Tl3Cr2UTe6 (C2/m) by r2SCAN+rVV10 → site-projected magnetic moment of Cr 3.42 μB, site-projected magnetic moment of U 2.45 μB
CePaV2O8 (C2) by r2SCAN+U → site-projected magnetic moment of Ce 0.20 μB, site-projected magnetic moment of Pa 0.06 μB
C11H19Cl2FeN2PS (P-1) by r2SCAN+rVV10 → site-projected magnetic moment of Fe 3.27 μB, site-projected magnetic moment of S 0.03 μB
Na2AgMnCl6 (P1) by r2SCAN+U → site-projected magnetic moment of Ag -0.24 μB, site-projected magnetic moment of Mn 4.20 μB